First-principles data

PBEsol predicts that TiVGe (I4/mmm) has a single-crystal elastic constant C33 of 324.9 GPa, a single-crystal elastic constant C44 of 85.52 GPa and a ν_H of 0.327.

PBEsol predicts that LiAlS2 (P-4m2) has a single-crystal elastic constant C33 of 68.35 GPa, a single-crystal elastic constant C44 of 21.78 GPa, a ν_H of 0.319, a longitudinal acoustic velocity (polycrystalline average) of 6.152 km/s, a transverse wave speed c_T in a polycrystalline solid of 3.175 km/s and a Θ_D (elastic) of 394.6 K.

PBEsol predicts that CsYCdBr6 (P312) has a single-crystal elastic constant C33 of 11.93 GPa, a single-crystal elastic constant C44 of 4.86 GPa, a ν_H of 0.343, a longitudinal acoustic velocity (polycrystalline average) of 2.193 km/s, a transverse wave speed c_T in a polycrystalline solid of 1.072 km/s and a Θ_D (elastic) of 105.2 K.

HSE06 predicts that CGe8Si3 (P3m1) has a single-crystal elastic constant C33 of 218.2 GPa, a single-crystal elastic constant C44 of 49.70 GPa, a ν_H of 0.238, a H_V (empirical estimate) of 8.254 GPa, a longitudinal acoustic velocity (polycrystalline average) of 5.858 km/s and a transverse wave speed c_T in a polycrystalline solid of 3.434 km/s.